Relaxed structures from a DFT study of these cases:
- N on O's site with added F near the interface of amorphous HfO2 on amorphous In2O3
- N on O's site near the interface of amorphous HfO2 on amorphous In2O3

They can include metastable forms and reference structures, such as a clean host or a free molecule. Learned potentials proposed many of the starting structures, and made any amorphous part.

A periodic cell (Hf40In52NO157, charge +5), relaxed in r2SCAN:
250
Lattice="11 0 0 0 11 0 0 0 26.2338" pbc="T T T"
O 10.85 9.458 0.001
O 7.666 3.663 0.058
O 4.183 6.233 0.337
Hf 7.755 8.082 0.346
Hf 5.936 5.212 0.359
In 2.095 5.503 0.4
O 9.632 7.075 0.425
O 5.787 9.325 0.412
O 10.714 4.457 0.499
O 1.021 0.838 0.626
In 9.72 0.127 0.679
O 7.654 0.88 0.738
O 2.596 3.564 1.071
In 3.98 8.134 1.091
O 2.438 9.564 1.185
In 5.703 0.266 1.488
In 0.631 2.83 1.6
O 7.2 6.561 1.578
O 3.762 1.235 1.689
In 0.432 8.41 1.74
O 8.579 9.432 1.664
O 2 6.972 1.959
O 9.878 1.761 2.074
In 7.957 2.648 2.052
In 9.841 5.563 2.093
O 5.441 4.665 2.227
In 2.133 0.194 2.522
O 6.044 2.111 2.591
In 4.071 3.186 2.74
O 0.575 4.556 3.044
O 4.605 7.676 3.068
O 8.423 4.41 3.157
In 6.175 6.295 3.346
O 10.6 7.168 3.289
O 0.475 10.043 3.266
O 1.255 1.848 3.513
In 7.703 9.692 3.518
O 5.692 10.352 3.504
O 8.141 0.848 3.85
In 1.787 6.233 3.855
In 10.233 0.936 4.103
O 3.144 4.55 4.337
O 7.374 7.736 4.405
In 6.221 1.242 4.537
O 4.341 2.261 4.647
In 4.318 8.965 4.636
O 2.896 10.572 4.725
In 1.182 3.544 4.849
O 9.251 9.672 4.864
In 9.504 7.617 4.98
O 6.232 5.335 5.198
O 2.424 7.838 5.195
O 10.151 2.842 5.267
In 8.41 4.073 5.256
In 1.063 9.571 5.311
In 4.748 4.022 5.841
O 0.969 5.577 5.779
O 6.848 2.843 5.876
O 8.921 5.956 6.034
O 10.914 0.285 6.073
In 3.424 1.104 6.102
O 5.596 0.255 6.396
In 6.706 6.947 6.438
O 4.961 8.237 6.479
O 1.75 2.43 6.631
O 10.803 8.497 6.644
In 9.236 10.112 6.937
In 2.603 6.568 6.981
In 10.636 2.037 7.277
O 7.636 8.729 7.257
In 10.546 5.552 7.374
O 4.396 2.487 7.453
O 4.228 5.318 7.459
In 6.638 1.8 7.662
O 1.746 10.174 7.689
O 8.741 0.984 7.828
O 9.531 3.762 7.771
In 5.761 9.728 7.829
N 2.902 10.604 7.819
O 1.471 4.895 8.266
O 7.163 5.949 8.333
In 2.721 3.273 8.485
O 1.968 7.505 8.698
O 10.065 6.933 8.857
In 0.294 8.691 8.855
O 3.42 10.643 8.951
In 8.059 7.723 9.14
In 5.515 5.066 9.239
O 9.388 9.618 9.192
O 6.361 0.396 9.253
O 6.66 3.2 9.261
O 1.21 1.992 9.421
O 5.915 8.442 9.382
In 8.624 4.042 9.65
In 1.188 5.952 10.022
In 8.389 0.32 10.058
O 4.062 3.771 10.123
O 10.435 4.727 10.448
In 1.956 0.471 10.684
In 5.387 2.004 10.651
O 9.27 2.111 10.656
O 1.03 9.684 10.658
In 0.236 2.947 11.144
O 5.573 5.958 11.232
O 7.835 7.608 11.195
In 5.125 8.017 11.166
O 3.19 7.166 11.269
O 3.695 1.161 11.497
O 7.742 4.419 11.518
O 0.283 7.148 11.484
O 1.729 4.653 11.676
O 6.826 1.174 11.945
In 3.741 5.184 12.007
In 9.588 8.318 11.959
O 8.793 10.302 11.994
In 1.803 8.413 12.167
O 1.044 1.415 12.476
In 8.22 2.723 12.552
In 7.399 6.102 12.621
In 10.93 5.489 12.848
O 10.243 3.57 13.012
O 5.719 8.752 13.019
O 4.585 3.545 13.081
In 2.974 2.247 13.241
In 6.957 10.414 13.187
O 9.314 6.797 13.45
O 0.093 8.995 13.394
O 3.122 9.012 13.6
In 10.104 10.791 13.647
O 9.152 1.549 14.058
O 3.893 5.983 14.093
O 7.144 3.382 14.307
O 1.645 3.68 14.271
O 6.489 6.045 14.483
O 8.76 9.335 14.631
O 3.618 0.916 14.678
Hf 0.053 2.572 14.693
O 0.695 6.288 14.665
Hf 4.509 8.001 14.769
Hf 5.373 4.251 14.861
In 2.201 10.361 14.903
O 6.813 0.32 15.09
O 0.466 0.509 15.099
Hf 10.397 7.894 15.201
Hf 2.368 5.407 15.484
Hf 7.894 2.132 15.746
O 6.248 8.419 15.703
O 1.179 8.712 15.725
O 9.642 3.534 15.752
O 3.591 3.802 15.936
O 3.846 9.639 16.128
Hf 4.882 0.562 16.273
O 9.145 6.418 16.25
O 3.334 7.086 16.285
O 5.871 2.504 16.377
Hf 7.125 6.777 16.45
Hf 8.023 9.947 16.483
O 9.12 0.7 16.598
O 0.858 2.364 16.667
O 5.73 5.277 16.705
O 9.952 9.154 16.893
O 1.702 4.986 17.348
Hf 9.341 4.668 17.374
Hf 2.274 8.438 17.403
Hf 0.053 0.725 17.496
O 6.262 10.665 17.484
O 8.02 3.139 17.595
O 3.607 1.105 17.676
Hf 2.539 3.071 17.692
O 7.712 8.286 17.746
O 1.463 10.33 17.871
Hf 6.217 3.917 18.064
O 0.65 7.401 18.119
O 7.613 5.563 18.279
O 4.365 3.395 18.588
O 10.586 4.396 18.836
Hf 9.946 8.544 18.875
O 8.497 10.261 18.854
O 1.457 1.598 19.011
O 10.027 1.51 19.093
O 3.147 8.997 19.205
Hf 6.562 9.613 19.158
Hf 2.894 0.082 19.415
Hf 1.19 5.762 19.374
O 5.803 7.798 19.397
O 3.116 6.238 19.542
O 2.104 3.833 19.657
O 9.013 7.159 19.931
O 4.958 10.673 19.93
O 6.125 4.373 20.135
Hf 0.205 2.865 20.185
Hf 7.112 6.338 20.247
O 10.52 9.855 20.282
Hf 8.924 0.503 20.486
Hf 4 7.614 20.517
Hf 4.086 3.593 20.565
O 0.462 7.362 20.631
O 7.208 1.73 20.667
O 3.656 1.629 20.845
O 7.19 10.167 21.108
O 0.267 4.834 21.23
O 8.419 5.056 21.297
O 1.925 10.68 21.257
O 9.567 2.396 21.434
O 5.45 6.574 21.478
Hf 5.626 0.703 21.565
Hf 0.831 9.025 21.754
Hf 7.441 3.436 21.887
Hf 9.887 6.453 21.852
O 1.086 2.375 22.014
O 3.184 4.64 22.003
O 7.781 7.499 22.053
O 2.755 8.037 22.053
O 5.374 2.786 22.21
O 9.339 0.019 22.436
O 10.008 8.418 22.669
Hf 2.507 1.014 22.82
O 4.273 10.847 22.783
Hf 8.073 9.443 22.94
Hf 1.337 4.353 23.016
O 0.707 6.401 23.211
Hf 10.248 1.675 23.335
O 6.447 4.755 23.254
Hf 6.376 6.794 23.395
O 6.803 0.315 23.58
O 8.264 2.872 23.659
Hf 4.439 4.335 23.656
O 6.151 8.834 23.651
O 2.978 2.762 23.839
O 4.451 6.415 23.819
O 0.841 0.508 23.878
O 9.299 6.137 23.927
O 1.128 8.951 23.87
Hf 2.586 7.265 23.995
O 10.867 3.502 24.086
O 2.503 5.142 24.54
Hf 5.013 10.235 24.594
Hf 10.475 7.712 24.732
O 8.611 8.837 24.848
O 3.155 0.391 24.889
O 9.314 1.075 25.073
Hf 7.354 1.68 25.096
In 9.291 4.448 25.122
O 3.47 8.854 25.062
O 6.826 6.613 25.377
O 4.993 3.721 25.52
Hf 1.675 10.18 25.479
O 5.45 0.99 25.669
O 1.266 7.221 25.688
In 3.529 2.171 25.928

A periodic cell (Hf40In52NO157, charge +4, net moment 1 μB), relaxed in r2SCAN:
250
Lattice="11 0 0 0 11 0 0 0 26.2338" pbc="T T T"
O 10.838 9.428 0.024
O 7.664 3.661 0.07
O 4.162 6.234 0.339
Hf 7.748 8.065 0.346
Hf 5.914 5.215 0.374
In 2.069 5.497 0.413
O 9.577 7.018 0.393
O 5.759 9.332 0.411
O 10.738 4.456 0.501
O 1.001 0.814 0.63
In 9.71 0.118 0.685
O 7.638 0.876 0.745
O 2.592 3.56 1.069
In 3.969 8.129 1.117
O 2.429 9.567 1.204
In 5.68 0.27 1.491
In 0.633 2.815 1.603
O 7.129 6.59 1.585
O 3.74 1.231 1.685
O 8.566 9.422 1.658
In 0.453 8.447 1.792
O 1.996 6.977 1.97
O 9.87 1.764 2.065
In 7.941 2.635 2.081
In 9.858 5.551 2.104
O 5.422 4.664 2.239
In 2.139 0.187 2.572
O 6.012 2.113 2.593
In 4.054 3.178 2.759
O 0.592 4.569 3.041
O 4.575 7.673 3.098
O 8.415 4.418 3.155
O 10.577 7.178 3.273
O 0.462 10.051 3.309
In 6.148 6.292 3.371
O 1.245 1.861 3.504
In 7.667 9.696 3.502
O 5.666 10.35 3.498
O 8.11 0.883 3.808
In 1.808 6.248 3.874
In 10.205 0.94 4.103
O 3.159 4.556 4.331
O 7.355 7.743 4.404
In 6.193 1.234 4.548
O 4.311 2.241 4.671
In 4.303 8.972 4.671
O 2.897 10.588 4.686
In 1.185 3.553 4.849
O 9.186 9.71 4.859
In 9.496 7.657 4.965
O 6.224 5.347 5.228
O 2.414 7.861 5.213
O 10.148 2.861 5.258
In 8.409 4.083 5.269
In 1.085 9.623 5.405
In 4.751 4.008 5.848
O 0.996 5.591 5.777
O 6.844 2.844 5.867
O 8.925 5.979 6.017
O 10.854 0.313 6.056
In 3.413 1.078 6.167
O 5.615 0.229 6.403
In 6.715 6.976 6.451
O 4.919 8.188 6.509
O 1.759 2.465 6.615
O 10.75 8.491 6.61
In 9.181 10.132 6.934
In 2.643 6.613 7
In 10.665 2.052 7.285
O 7.579 8.762 7.279
In 10.553 5.592 7.354
O 4.423 2.493 7.462
O 4.196 5.274 7.493
In 6.629 1.788 7.657
O 1.66 10.22 7.655
N 2.956 10.488 7.671
O 8.732 1.016 7.832
O 9.552 3.787 7.765
In 5.605 9.73 7.904
O 1.443 4.909 8.268
O 7.182 5.965 8.344
In 2.759 3.342 8.459
O 1.987 7.504 8.728
In 0.351 8.758 8.803
O 10.114 6.965 8.872
O 3.508 10.582 8.887
In 8.081 7.757 9.139
O 9.406 9.639 9.149
O 6.352 0.407 9.269
O 6.679 3.195 9.258
In 5.547 5.069 9.258
O 1.228 2.038 9.361
O 5.945 8.441 9.428
In 8.636 4.026 9.644
In 8.382 0.318 10.029
In 1.13 5.972 10.008
O 4.091 3.783 10.132
In 2.097 0.43 10.416
O 10.416 4.732 10.482
In 5.422 1.981 10.665
O 9.304 2.087 10.651
O 1.025 9.72 10.67
In 0.272 2.938 11.094
O 7.864 7.602 11.203
In 5.169 8.026 11.217
O 5.6 5.956 11.258
O 3.235 7.185 11.315
O 3.687 1.185 11.472
O 7.744 4.381 11.518
O 0.32 7.14 11.532
O 1.736 4.636 11.652
O 8.877 10.293 11.948
O 6.873 1.123 11.951
In 3.748 5.178 11.992
In 9.614 8.289 11.986
In 1.826 8.441 12.154
O 1.026 1.307 12.334
In 8.244 2.691 12.551
In 7.426 6.073 12.616
In 10.957 5.455 12.86
O 10.28 3.521 12.999
O 4.565 3.537 13.091
O 5.761 8.762 13.071
In 10.45 0.023 13.183
In 2.962 2.21 13.211
In 7.123 10.358 13.25
O 0.089 9.051 13.39
O 9.337 6.76 13.453
O 3.124 9.024 13.614
O 9.183 1.479 14.034
O 3.918 5.969 14.109
O 7.141 3.365 14.288
O 1.648 3.632 14.262
O 6.536 6.024 14.488
O 3.63 0.919 14.675
Hf 0.032 2.574 14.735
O 0.709 6.299 14.656
O 8.682 9.227 14.661
Hf 4.5 8.001 14.773
Hf 5.37 4.249 14.853
In 2.206 10.364 14.931
O 0.497 0.534 14.998
O 6.829 0.325 15.11
Hf 10.378 7.956 15.176
Hf 2.364 5.41 15.482
Hf 7.892 2.132 15.729
O 9.619 3.558 15.743
O 1.176 8.711 15.73
O 6.184 8.393 15.774
O 3.586 3.804 15.949
O 3.837 9.643 16.147
Hf 4.885 0.558 16.269
O 9.178 6.444 16.271
O 3.31 7.081 16.288
O 5.87 2.508 16.371
Hf 7.138 6.783 16.434
Hf 8.051 9.971 16.468
O 9.126 0.736 16.613
O 0.83 2.336 16.694
O 5.731 5.286 16.698
O 9.995 9.25 16.9
O 1.678 4.976 17.341
Hf 9.34 4.684 17.377
Hf 2.26 8.432 17.41
Hf 0.028 0.693 17.52
O 6.264 10.661 17.482
O 8.012 3.151 17.583
O 3.612 1.11 17.677
Hf 2.533 3.066 17.687
O 7.773 8.3 17.743
O 1.488 10.338 17.862
Hf 6.209 3.924 18.052
O 0.631 7.409 18.139
O 7.61 5.572 18.274
O 4.358 3.399 18.588
O 10.574 4.392 18.847
Hf 9.908 8.546 18.851
O 8.489 10.282 18.869
O 1.455 1.588 19.029
O 10.027 1.5 19.113
O 3.142 8.995 19.212
Hf 6.563 9.617 19.15
Hf 2.894 0.081 19.413
Hf 1.178 5.76 19.38
O 5.809 7.796 19.385
O 3.105 6.242 19.538
O 2.098 3.832 19.656
O 9.014 7.149 19.936
O 4.958 10.669 19.933
O 6.122 4.37 20.13
Hf 0.205 2.859 20.192
Hf 7.109 6.335 20.244
O 10.515 9.832 20.27
Hf 8.915 0.503 20.502
Hf 3.996 7.614 20.514
Hf 4.083 3.587 20.566
O 7.203 1.726 20.677
O 0.474 7.336 20.658
O 3.654 1.624 20.849
O 7.183 10.164 21.115
O 0.262 4.822 21.239
O 8.413 5.051 21.297
O 1.919 10.674 21.262
O 9.561 2.395 21.445
O 5.446 6.574 21.473
Hf 5.62 0.696 21.574
Hf 0.824 9.014 21.753
Hf 7.437 3.433 21.893
Hf 9.884 6.445 21.855
O 1.079 2.369 22.024
O 3.178 4.631 22.004
O 7.772 7.498 22.055
O 2.756 8.031 22.059
O 5.369 2.781 22.213
O 9.34 0.01 22.443
O 10.002 8.41 22.67
Hf 2.497 1.002 22.828
O 4.265 10.843 22.791
Hf 8.067 9.437 22.944
Hf 1.331 4.346 23.025
O 6.436 4.753 23.247
O 0.699 6.39 23.225
Hf 10.238 1.675 23.347
Hf 6.367 6.79 23.395
O 6.797 0.311 23.586
O 8.254 2.868 23.666
Hf 4.431 4.33 23.659
O 6.142 8.829 23.657
O 2.973 2.754 23.842
O 4.442 6.411 23.817
O 0.831 0.507 23.891
O 9.288 6.128 23.918
O 1.117 8.948 23.878
Hf 2.577 7.261 24.006
O 10.855 3.501 24.095
O 2.499 5.135 24.546
Hf 5.003 10.227 24.608
Hf 10.464 7.701 24.739
O 8.605 8.835 24.847
O 3.144 0.383 24.898
O 9.302 1.067 25.079
Hf 7.345 1.682 25.107
In 9.286 4.46 25.145
O 3.455 8.849 25.073
O 6.814 6.599 25.373
O 4.99 3.72 25.521
Hf 1.66 10.177 25.495
O 5.438 0.993 25.667
O 1.253 7.209 25.693
In 3.523 2.169 25.931

A periodic cell (Hf40In52NO157, charge +4, net moment 1 μB), relaxed in r2SCAN:
250
Lattice="11 0 0 0 11 0 0 0 26.2338" pbc="T T T"
O 10.882 9.451 0.004
O 7.637 3.607 0.07
O 4.253 6.211 0.33
Hf 5.993 5.131 0.363
In 2.21 5.495 0.408
O 9.695 7.082 0.401
Hf 7.815 8.026 0.359
O 5.822 9.31 0.414
O 1.069 0.826 0.619
O 10.556 4.365 0.567
In 9.73 0.087 0.694
O 7.669 0.856 0.78
O 2.585 3.543 1.084
In 4.052 8.114 1.084
O 2.492 9.536 1.177
In 5.72 0.232 1.523
In 0.616 2.806 1.629
O 7.412 6.388 1.591
O 3.782 1.215 1.712
In 0.474 8.324 1.7
O 8.593 9.394 1.679
O 2.077 6.939 1.972
O 9.909 1.655 2.128
In 9.734 5.502 2.144
In 7.981 2.545 2.166
O 5.454 4.597 2.21
In 2.154 0.154 2.52
O 6.046 2.044 2.691
In 4.096 3.114 2.825
O 4.76 7.611 3.012
O 0.554 4.488 3.065
O 8.421 4.277 3.285
In 6.28 6.171 3.343
O 10.624 7.103 3.254
O 0.527 9.956 3.251
O 1.28 1.78 3.517
In 7.74 9.644 3.545
O 5.73 10.283 3.51
In 1.798 6.131 3.831
O 8.147 0.811 3.922
In 10.273 0.836 4.17
O 3.171 4.471 4.325
O 7.502 7.64 4.345
In 6.19 1.142 4.641
In 4.374 8.868 4.595
O 4.298 2.153 4.763
O 2.965 10.489 4.791
In 1.227 3.455 4.862
O 9.308 9.653 4.887
In 9.596 7.577 4.978
O 2.481 7.75 5.138
O 6.296 5.172 5.191
O 10.215 2.707 5.303
In 1.151 9.491 5.271
In 8.438 3.878 5.413
O 0.992 5.518 5.754
In 4.8 3.891 5.916
O 6.829 2.688 6.041
O 8.969 5.881 5.981
O 0.104 0.179 6.149
In 3.38 0.959 6.303
O 5.121 8.001 6.312
O 5.516 0.103 6.425
In 6.881 6.78 6.372
O 10.914 8.445 6.621
O 1.8 2.444 6.675
In 2.597 6.533 6.952
In 9.306 10.065 6.965
O 7.77 8.543 7.224
In 10.565 5.448 7.335
In 10.755 1.98 7.365
O 4.198 5.26 7.429
O 4.379 2.39 7.573
O 9.507 3.693 7.7
In 6.467 1.59 7.832
In 5.793 9.425 7.759
O 8.916 0.93 7.856
O 2.811 10.749 8.191
O 1.46 4.915 8.272
O 7.357 5.71 8.368
In 2.8 3.381 8.536
O 2.027 7.522 8.667
N 3.783 9.908 8.655
O 10.211 6.882 8.797
In 0.39 8.714 8.813
In 8.202 7.584 9.093
O 6.636 10.891 9.091
In 5.453 5.575 9.238
O 5.784 7.805 9.15
O 9.47 9.511 9.165
O 6.591 3.019 9.33
O 1.168 2.11 9.397
In 8.476 3.992 9.567
In 8.496 0.27 9.977
In 1.014 5.967 9.991
O 3.84 9.979 9.988
O 4.072 4.201 10.105
In 2.213 0.489 10.271
O 10.284 4.69 10.42
O 0.974 9.884 10.565
O 9.245 2.085 10.683
In 5.003 8.243 11.022
In 5.373 2.679 11.068
O 7.849 7.652 11.106
In 0.179 2.94 11.159
O 3.107 7.284 11.239
O 3.512 1.642 11.352
O 5.513 6.179 11.37
O 7.469 4.35 11.478
O 0.224 7.236 11.453
O 1.628 4.715 11.671
O 6.697 1.326 11.997
In 3.634 5.38 11.999
In 9.524 8.392 11.989
In 1.746 8.584 12.043
O 8.742 10.38 11.984
In 8.226 2.757 12.548
In 7.334 6.145 12.535
O 0.828 1.508 12.726
In 10.906 5.572 12.865
O 5.651 8.905 12.897
O 4.564 3.644 12.981
O 10.163 3.673 13.026
In 6.877 10.561 13.122
In 2.86 2.359 13.225
O 9.249 6.841 13.421
O 0.088 9.084 13.352
O 3.057 9.112 13.541
In 10.184 10.933 13.514
O 9.127 1.591 14.082
O 3.849 6.055 14.079
O 7.096 3.394 14.305
O 1.598 3.797 14.265
O 6.479 6.053 14.437
O 3.598 1.013 14.627
O 8.818 9.399 14.63
Hf 0.032 2.623 14.668
O 0.664 6.367 14.683
Hf 4.455 8.094 14.676
Hf 5.362 4.307 14.832
In 2.16 10.457 14.849
O 6.796 0.368 15.077
O 0.405 0.541 15.197
Hf 10.366 7.991 15.202
Hf 2.345 5.483 15.48
O 6.21 8.466 15.553
O 1.146 8.814 15.722
Hf 7.88 2.175 15.754
O 9.603 3.579 15.755
O 3.569 3.856 15.896
O 3.81 9.722 16.078
Hf 4.868 0.621 16.24
O 9.108 6.471 16.23
O 3.326 7.17 16.248
O 5.849 2.551 16.383
Hf 7.083 6.833 16.375
Hf 8.01 9.986 16.438
O 9.081 0.737 16.642
O 0.844 2.452 16.656
O 5.707 5.324 16.669
O 9.896 9.122 16.941
Hf 9.312 4.732 17.364
O 1.732 5.051 17.364
Hf 2.281 8.524 17.363
Hf 0.041 0.792 17.47
O 6.249 10.737 17.464
O 3.574 1.138 17.648
O 7.999 3.195 17.606
Hf 2.53 3.116 17.675
O 7.535 8.355 17.659
O 1.392 10.357 17.935
Hf 6.198 3.974 18.044
O 0.705 7.446 18.118
O 7.579 5.627 18.26
O 4.353 3.433 18.576
O 10.581 4.455 18.821
Hf 10.048 8.593 18.937
O 8.516 10.241 18.888
O 1.449 1.65 18.997
O 10.012 1.549 19.1
Hf 6.566 9.654 19.122
O 3.167 9.03 19.182
Hf 2.884 0.123 19.409
Hf 1.21 5.798 19.36
O 5.808 7.851 19.447
O 3.143 6.239 19.597
O 2.095 3.869 19.653
O 9.006 7.225 19.903
O 4.955 10.728 19.905
O 6.12 4.408 20.123
Hf 0.192 2.909 20.177
Hf 7.109 6.375 20.237
O 10.538 9.924 20.352
Hf 8.928 0.521 20.497
Hf 4.012 7.653 20.525
Hf 4.083 3.64 20.554
O 0.445 7.43 20.612
O 7.219 1.759 20.682
O 3.652 1.67 20.838
O 7.176 10.197 21.117
O 0.266 4.878 21.228
O 8.42 5.088 21.286
O 1.952 10.699 21.259
Hf 5.621 0.731 21.541
O 9.573 2.428 21.451
O 5.456 6.588 21.493
Hf 0.848 9.061 21.791
Hf 7.454 3.46 21.896
Hf 9.881 6.49 21.851
O 1.088 2.404 22.008
O 3.179 4.654 22.013
O 7.794 7.515 22.061
O 2.76 8.064 22.062
O 5.376 2.822 22.199
O 9.318 0.053 22.46
O 10.013 8.446 22.687
Hf 2.52 1.043 22.818
O 4.293 10.879 22.782
Hf 1.333 4.373 23.014
Hf 8.065 9.466 22.953
O 0.712 6.431 23.211
Hf 10.255 1.689 23.349
O 6.465 4.763 23.279
Hf 6.388 6.801 23.408
O 6.815 0.307 23.623
O 8.264 2.869 23.674
Hf 4.443 4.339 23.654
O 6.153 8.835 23.65
O 2.98 2.775 23.848
O 4.461 6.422 23.818
O 0.854 0.512 23.861
O 9.305 6.134 23.925
O 1.145 8.957 23.895
Hf 2.604 7.277 24.001
O 10.875 3.518 24.097
O 2.511 5.153 24.537
Hf 5.038 10.255 24.597
Hf 10.498 7.707 24.736
O 3.176 0.402 24.884
O 8.612 8.823 24.866
O 9.336 1.084 25.104
Hf 7.371 1.678 25.141
In 9.269 4.435 25.127
O 3.495 8.859 25.054
O 6.819 6.608 25.407
O 4.987 3.707 25.511
Hf 1.707 10.188 25.497
O 5.465 0.987 25.71
O 1.295 7.201 25.708
In 3.53 2.164 25.955

A periodic cell (Hf40In52NO157, charge +5), relaxed in r2SCAN:
250
Lattice="11 0 0 0 11 0 0 0 26.2338" pbc="T T T"
O 7.632 3.604 0.064
O 4.254 6.214 0.332
Hf 5.992 5.133 0.357
In 2.213 5.498 0.404
O 9.7 7.094 0.408
Hf 7.809 8.036 0.357
O 5.823 9.305 0.418
O 1.063 0.839 0.611
O 10.545 4.368 0.56
In 9.728 0.09 0.691
O 7.668 0.852 0.771
O 2.582 3.545 1.083
In 4.045 8.117 1.082
O 2.485 9.54 1.168
In 5.72 0.231 1.518
In 0.606 2.817 1.62
O 7.417 6.395 1.59
O 3.782 1.217 1.708
In 0.465 8.324 1.688
O 8.595 9.396 1.68
O 2.075 6.945 1.963
O 9.902 1.662 2.126
In 7.978 2.562 2.134
In 9.725 5.518 2.126
O 5.461 4.603 2.208
In 2.133 0.169 2.485
O 6.055 2.045 2.677
In 4.096 3.125 2.801
O 4.75 7.62 3.016
O 0.547 4.495 3.057
O 0.524 9.968 3.241
O 8.421 4.284 3.269
In 6.275 6.187 3.332
O 10.627 7.107 3.253
O 1.273 1.781 3.522
In 7.745 9.65 3.545
O 5.728 10.29 3.519
In 1.796 6.138 3.819
O 8.152 0.801 3.935
In 10.273 0.85 4.165
O 3.165 4.477 4.32
O 7.492 7.651 4.354
In 6.197 1.149 4.628
In 4.366 8.881 4.595
O 4.314 2.173 4.729
O 2.95 10.489 4.833
In 1.21 3.469 4.851
O 9.319 9.645 4.887
In 9.589 7.569 4.972
O 2.472 7.759 5.126
O 6.298 5.184 5.18
O 10.203 2.716 5.31
In 1.125 9.488 5.251
In 8.424 3.888 5.381
O 0.985 5.528 5.747
In 4.792 3.915 5.893
O 6.825 2.696 6.025
O 8.96 5.881 5.984
O 0.1 0.183 6.168
In 3.371 1.016 6.232
O 5.108 8.027 6.328
O 5.488 0.112 6.436
In 6.872 6.789 6.366
O 10.907 8.454 6.631
O 1.788 2.452 6.665
In 2.588 6.547 6.939
In 9.303 10.07 6.961
O 7.769 8.548 7.235
In 10.564 5.446 7.323
In 10.736 1.98 7.368
O 4.201 5.286 7.403
O 4.364 2.406 7.54
O 9.517 3.697 7.721
In 5.819 9.434 7.749
In 6.463 1.603 7.814
O 8.882 0.922 7.862
O 1.47 4.941 8.27
O 7.341 5.738 8.367
O 2.91 10.884 8.373
In 2.786 3.368 8.533
O 2.055 7.589 8.641
O 10.215 6.886 8.785
In 0.366 8.716 8.815
N 3.804 10.126 8.844
In 8.209 7.582 9.096
O 6.587 10.908 9.104
In 5.424 5.58 9.206
O 5.729 7.834 9.15
O 9.449 9.512 9.2
O 6.575 3.059 9.283
O 1.15 2.136 9.385
In 8.46 4.004 9.556
In 8.46 0.274 9.999
In 1.022 5.997 9.975
O 4.049 4.215 10.092
O 3.797 10.015 10.076
O 10.242 4.756 10.442
In 2.005 0.622 10.606
O 1.015 9.845 10.55
O 9.245 2.096 10.657
In 5.414 2.735 11.053
In 0.159 3.011 11.119
O 7.805 7.642 11.108
In 5.098 8.179 11.078
O 3.148 7.312 11.238
O 3.633 1.614 11.346
O 5.534 6.126 11.365
O 0.218 7.251 11.433
O 7.446 4.3 11.476
O 1.623 4.759 11.655
O 6.723 1.326 11.946
In 3.632 5.389 11.999
In 9.501 8.377 11.981
O 8.702 10.361 12.02
In 1.741 8.558 12.066
O 1.022 1.486 12.45
In 8.253 2.73 12.539
In 7.353 6.091 12.541
In 10.908 5.57 12.847
O 5.647 8.904 12.933
O 10.198 3.643 13.013
O 4.591 3.669 12.977
In 6.804 10.597 13.103
In 2.923 2.36 13.217
O 9.246 6.802 13.397
O 0.059 9.045 13.359
O 3.056 9.112 13.542
In 10.05 10.817 13.666
O 9.156 1.594 14.075
O 3.856 6.062 14.08
O 1.615 3.76 14.248
O 7.114 3.36 14.296
O 6.512 6.014 14.447
O 3.639 0.997 14.615
Hf 0.031 2.63 14.682
O 0.672 6.339 14.677
Hf 4.438 8.089 14.705
O 8.806 9.32 14.677
Hf 5.384 4.287 14.84
In 2.18 10.458 14.849
O 6.819 0.352 15.076
O 0.444 0.569 15.091
Hf 10.387 7.947 15.233
Hf 2.358 5.463 15.48
O 6.192 8.434 15.581
O 1.15 8.816 15.718
Hf 7.886 2.162 15.758
O 9.621 3.572 15.761
O 3.58 3.841 15.888
O 3.81 9.713 16.087
O 9.123 6.455 16.24
Hf 4.875 0.613 16.253
O 3.313 7.156 16.258
O 5.86 2.54 16.38
Hf 7.088 6.815 16.383
Hf 8.017 9.968 16.475
O 9.117 0.718 16.608
O 0.853 2.419 16.653
O 5.71 5.309 16.677
O 9.918 9.122 16.956
Hf 9.316 4.722 17.379
O 1.73 5.029 17.355
Hf 2.276 8.515 17.374
Hf 0.045 0.784 17.498
O 6.257 10.724 17.467
O 3.579 1.132 17.648
O 8.007 3.176 17.603
Hf 2.535 3.104 17.683
O 7.556 8.333 17.673
O 1.406 10.357 17.928
Hf 6.205 3.961 18.054
O 0.699 7.429 18.107
O 7.585 5.609 18.264
O 4.357 3.424 18.575
O 10.587 4.442 18.824
Hf 10.045 8.579 18.944
O 8.512 10.244 18.874
O 1.453 1.644 19.002
O 10.015 1.543 19.098
Hf 6.564 9.644 19.137
O 3.166 9.024 19.185
Hf 2.891 0.115 19.418
Hf 1.212 5.79 19.361
O 5.807 7.84 19.444
O 3.141 6.237 19.583
O 2.1 3.863 19.653
O 9.003 7.211 19.909
O 4.959 10.72 19.91
O 6.12 4.4 20.126
Hf 0.197 2.903 20.186
Hf 7.109 6.367 20.245
O 10.535 9.92 20.345
Hf 8.925 0.516 20.499
Hf 4.011 7.642 20.526
Hf 4.086 3.632 20.557
O 0.443 7.427 20.602
O 7.217 1.754 20.679
O 3.655 1.662 20.839
O 7.183 10.189 21.113
O 0.27 4.872 21.225
O 8.421 5.078 21.288
O 1.95 10.695 21.255
O 9.574 2.417 21.448
O 5.455 6.581 21.494
Hf 5.626 0.726 21.552
Hf 0.847 9.056 21.787
Hf 7.452 3.454 21.898
Hf 9.881 6.481 21.853
O 1.091 2.399 22.007
O 3.182 4.651 22.01
O 7.791 7.508 22.061
O 2.756 8.057 22.056
O 5.377 2.816 22.202
O 9.318 0.046 22.457
O 10.011 8.44 22.681
Hf 2.521 1.039 22.818
O 4.287 10.867 22.778
Hf 1.335 4.368 23.016
Hf 8.068 9.458 22.952
O 0.711 6.425 23.206
Hf 10.256 1.682 23.349
O 6.465 4.759 23.281
Hf 6.386 6.798 23.41
O 6.807 0.312 23.605
O 8.266 2.866 23.672
Hf 4.443 4.337 23.654
O 6.156 8.834 23.652
O 2.978 2.773 23.845
O 4.461 6.42 23.819
O 0.854 0.505 23.857
O 9.304 6.132 23.925
O 1.143 8.951 23.887
Hf 2.603 7.273 23.997
O 10.876 3.512 24.094
O 2.512 5.151 24.536
Hf 5.033 10.25 24.592
Hf 10.497 7.704 24.734
O 3.174 0.401 24.879
O 8.614 8.823 24.864
O 3.493 8.857 25.05
O 9.332 1.078 25.097
Hf 7.367 1.672 25.132
In 9.265 4.428 25.116
O 6.823 6.608 25.408
O 4.982 3.707 25.514
Hf 1.704 10.183 25.484
O 5.464 0.981 25.704
O 1.294 7.201 25.702
In 3.525 2.163 25.95
O 10.881 9.459 26.231
